Simulation summary

We ran GFN1-xTB (tight binding) on Al3GaAs4 [Cm] and found that its energy of mixing from GaAs and AlAs in the P63mc structure is -20.2 meV/atom.